Simulation summary

compound	case	theory	remark	result
C diffusion along the coincidence interface of Mo(110) with Si-terminated 3C-SiC(111)	matched at 6:5 surface cells, rotated by 19.5°, SiC strained by 2.3% and 0.2%	PBEsol	the same calculation in r2SCAN missed its lab check; an idealized interface	C interstitial migration barrier along [1̄11] 1.22 eV; C interstitial migration barrier along [11̄2] 1.87 eV
diffusion of C within the plane of the Σ3 (111)/[11̄0] symmetric tilt GB of FCC Ir	-	RPBE	the same calculation in r2SCAN missed its lab check	C interstitial migration barrier along [11̄0] 1.19 eV; C interstitial migration barrier along [112̄] 1.19 eV
C diffusion in bulk fcc Cu	-	r2SCAN	this method missed its lab check	energy barrier for interstitial C migration 1.16 eV
C diffusion along the Σ17 (410)[001] symmetric tilt grain boundary in fcc Ag	-	RPBE	the same calculation in r2SCAN missed its lab check	C interstitial migration barrier along [001] 0.31 eV; C interstitial migration barrier along [14̄0] 0.82 eV
C lattice diffusion in bcc Ta	-	RPBE	the same calculation in r2SCAN missed its lab check	energy barrier for interstitial C migration 1.52 eV